Crystal & Symmetry & Theory & Result \\
\hline
LaMgCuGa & F$\bar{4}$3m & r2SCAN meta-GGA & first-neighbor distance r(La–Cu) 3.03 angstrom; first-neighbor distance r(La–Ga) 3.03 angstrom; first-neighbor distance r(Mg–Cu) 3.03 angstrom \\
Cs$_{2}$RbUF$_{8}$ & I$\bar{4}$m2 & r2SCAN+U & first-neighbor distance r(U–F) 2.20 angstrom; first-neighbor distance r(Rb–F) 2.92 angstrom; first-neighbor distance r(Cs–F) 2.95 angstrom \\